Calculated properties

Crystal, Space group, Method, N(E) within ~0.2 eV of E_F [states/eV per atom], Spin polarization P close to the Fermi level [%], Highest spin moment of any atom [μB]
ZrMoCo6, Pmm2, WC, 1.177, -38.55, 0.737